Simulation summary

[hybrid DFT (HSE06)] α-alumina, substitutional Ge on the Al site paired with H at an interstitial site, ground-state configuration in each charge state (remark: not checked against measurements): relaxation volume (charge -2, Fermi level at the valence band top) = 18.7 Å³, relaxation volume (charge -2, Fermi level at the conduction band bottom) = 2.2 Å³, slope of the formation energy with tensile biaxial strain in the (001) plane (charge -2, Fermi level at the valence band top) = -692 meV/%, slope of the formation energy with tensile strain under uniaxial stress along [100] (charge -2, Fermi level at the valence band top) = -243 meV/%
[hybrid DFT (HSE06)] monoclinic hafnium oxide in P2₁/c, Ti at an interstitial site, ground-state configuration in each charge state (remark: not checked against measurements): relaxation volume (charge +3, Fermi level at the valence band top) = 8.9 Å³, relaxation volume (charge +3, Fermi level at the conduction band bottom) = 9.1 Å³
[DFT (r2SCAN)] bixbyite indium oxide, substitutional Sc on the In site, ground-state configuration in each charge state (remark: not checked against measurements): relaxation volume (charge 0) = -2.8 Å³, slope of the formation energy with tensile biaxial strain in the (001) plane (charge 0, minimum over orientations) = 26 meV/%, slope of the formation energy with tensile biaxial strain in the (001) plane (charge 0, maximum over orientations) = 33 meV/%, slope of the formation energy with tensile strain under uniaxial stress along [110] (charge 0, minimum over orientations) = 9 meV/%, slope of the formation energy with tensile strain under uniaxial stress along [110] (charge 0, maximum over orientations) = 13 meV/%
[hybrid DFT (HSE06)] wurtzite gallium nitride, Zn at an interstitial site, ground-state configuration along the migration path (remark: a rival form or path lies close; not checked against measurements): relaxation volume (charge +2, Fermi level at the valence band top) = 12.6 Å³, relaxation volume (charge +2, Fermi level at the conduction band bottom) = 24.8 Å³
[DD-r²SCAN] beta-silicon nitride in P6₃/m, substitutional Sb on the Si site, ground-state configuration in each charge state (remark: not checked against measurements): relaxation volume (charge -1, Fermi level at the valence band top) = 8.8 Å³, relaxation volume (charge -1, Fermi level at the conduction band bottom) = 6.5 Å³, slope of the formation energy with tensile biaxial strain in the (001) plane (charge -1, Fermi level at the valence band top) = -347 meV/%, slope of the formation energy with tensile strain under uniaxial stress along [100] (charge -1, Fermi level at the valence band top, minimum over orientations) = -251 meV/%, slope of the formation energy with tensile strain under uniaxial stress along [100] (charge -1, Fermi level at the valence band top, maximum over orientations) = 28 meV/%
[hybrid DFT (HSE06)] 4H-silicon carbide in P6₃mc, C on the Si site paired with substitutional O on the C site, ground-state configuration in each charge state (remark: not checked against measurements): relaxation volume (charge 0) = -7.8 Å³, slope of the formation energy with tensile biaxial strain in the (001) plane (charge 0) = 124 meV/%, slope of the formation energy with tensile strain under uniaxial stress along [100] (charge 0, minimum over orientations) = -17 meV/%, slope of the formation energy with tensile strain under uniaxial stress along [100] (charge 0, maximum over orientations) = 181 meV/%
[hybrid DFT (HSE06)] diamond cubic Si in Fd-3m, interstitial Ir, in its lowest form at each charge (remark: the spin is unsure): relaxation volume (charge +1, Fermi level at the valence band top) = 13.6 Å³, relaxation volume (charge +1, Fermi level at the conduction band bottom) = 10.8 Å³, slope of the formation energy with tensile biaxial strain in the (001) plane (charge +1, Fermi level at the valence band top, minimum over orientations) = -131 meV/%, slope of the formation energy with tensile biaxial strain in the (001) plane (charge +1, Fermi level at the valence band top, maximum over orientations) = -51 meV/%, slope of the formation energy with tensile strain under uniaxial stress along [110] (charge +1, Fermi level at the valence band top, minimum over orientations) = -90 meV/%, slope of the formation energy with tensile strain under uniaxial stress along [110] (charge +1, Fermi level at the valence band top, maximum over orientations) = 9 meV/%
[DFT (r2SCAN)] body-centered cubic niobium, Zn-vacancy complex, ground-state configuration along the migration path (remark: the same calculation in PBEsol missed its lab check): relaxation volume = -11.9 Å³